Calculated properties

1. ordered In1.5Al0.5O3 (#148), (11-23) surface plane: r2SCAN meta-GGA surface energy 1.37 J/m²
2. intermetallic PdIn (#191): r2SCAN+rVV10 plasma frequency along a 3.49 eV, plasma frequency along b 3.49 eV, plasma frequency along c 8.30 eV, highest plasma frequency of any direction 8.30 eV